{"compound": "Ba2GaAl4Ge3", "space_group": "P-4m2", "method": "r2SCAN", "lightness (L*)": 80, "CIELAB a*": -2, "b* (CIELAB color)": 0.00, "colour coordinate C* (CIELAB)": 2}
{"compound": "Cu2GeSe4Sr", "space_group": "#40", "method": "r2SCAN", "compression modulus [GPa]": 47}
{"compound": "V4Cr2Al3C3", "space_group": "C2/c", "method": "r2SCAN", "V 3d PDOS at E_F (states/eV/V atom)": 0.78, "Cr 3d PDOS at E_F (states/eV/Cr atom)": 0.82, "Al 3p PDOS at E_F (states/eV/Al atom)": 0.093, "C 2p PDOS at E_F (states/eV/C atom)": 0.049}
{"compound": "NaBeCl3", "space_group": "P-1", "method": "r2SCAN+rVV10", "hole effective mass at 7° from [011] [m₀]": 2.0, "m_h at 7° to the (100) plane normal [m₀]": 5.1, "hole effective mass at 4° from [01−1] [m₀]": 23}
{"compound": "Br2Cs2F2Yb", "space_group": "#139", "method": "r2SCAN+rVV10", "shortest Yb–F distance [Å]": 2.39, "shortest Yb–Br distance [Å]": 2.89, "shortest Cs–F distance [Å]": 3.21}
{"compound": "C20H24N4O8", "space_group": "P-1", "method": "r2SCAN+rVV10 shifted to the HSE06 gap", "photon energy hν at the 1 per micron onset of direct absorption [eV]": 3.89, "calculated absorption onset relative to the band gap [eV]": 1.22, "photon energy hν at the 10 per micron onset of direct absorption [eV]": 3.94, "α_direct at λ = 589 nm [per μm]": 0.00, "ideal PCE at 0.5 μm absorber thickness (direct transitions only) [%]": 1.4}
{"compound": "B2OsTb", "space_group": "#62", "method": "r2SCAN", "ΔE_f [eV per atom]": -0.63}
{"compound": "Br7Cs4Np", "space_group": "#12", "method": "r2SCAN+rVV10", "effective mass of holes in the b direction [m₀]": 1.4}